Simulation summary

amorphous SiO2 surface with an OH density of 4.1 nm⁻², (3-aminopropyl)triethoxysilane adsorbed, in-plane cell area 1.45 nm²; transition-state theory on rev-vdW-DF2//r2SCAN+rVV10 (remark: not checked against measurements; one patch of a glass that a learned potential made; the slab has a lower form); Arrhenius activation energy of molecular desorption (250 °C): 1.57 eV; log10 of the rate constant of molecular desorption in s⁻¹ (150 °C): 2.9; log10 of the rate constant of molecular desorption in s⁻¹ (250 °C): 6.5; log10 of the rate constant of molecular desorption in s⁻¹ (350 °C): 8.9; log10 of the rate constant of molecular desorption in s⁻¹ (450 °C): 10.6